Simulation summary

We ran r²SCAN with HSE06 band edges on a Gd-for-Zn substitution in zincblende zinc sulfide [F4̄3m] (remark: this method missed its lab check) and found that its most positive stable charge state is 1 e and its lowest stable charge state is 0.00 e.